First-principles data

At the DFT (LDA) level, Zn3InGaO6 (R3m) shows a computed lowest direct band-gap energy E_dir of 1.011 eV. According to rSCAN, orthorhombic PdGe has a density of states within about 0.2 eV of the Fermi energy of 0.232 states/eV per atom.